Computed values

We ran r2SCAN+rVV10 on a surface Ga atom (bonded to 3 N, and to O of the adsorbate; 0.1 Å above the adsorbate-free surface's top heavy atom) beside reacted RuO4 (split into O3Ru (on Ga and N) and O (on Ga)) on bare GaN(10-10) (coverage 1.01 per nm²) (remark: other products may be lower) and found that its shortest Ga-N bond distance is 1.90 angstrom, its longest Ga–N bond length is 2.00 angstrom and its length of the Ga-O bond to the adsorbed species is 2.02 angstrom.